DFT results

Calculations on a substitutional fluorine impurity (F_O) in amorphous InGaZnO$_{4}$ prepared by melt quenching at 270 K/ps (O site originally coordinated by three Zn (1.89, 1.95, 2.10 Å) and one In (2.17 Å), E$_{F}$ at the CBM, referenced to ½F$_{2}$ and ½O$_{2}$) with DD-PBE0 (remark: a learned potential made the glass; not checked against measurements; one site in one model) yield a formation energy in charge state +1 of -0.16 eV.